Simulation summary

Calculations on monoclinic Cd4SiS6 (space group Cc) with r²SCAN yield a formation energy of -0.81 eV/atom.